Q: What does HSE06 give for O on N's site near the interface of SiO2 on Si3N4 (0.4 Å into the amorphous Si3N4 from interface 2, at a site bonded to 3 Si) (remark: one site in one model; shallow levels aren't counted)?
A: The stable charge state q for any EF in the a-Si3N4 gap is 1 e.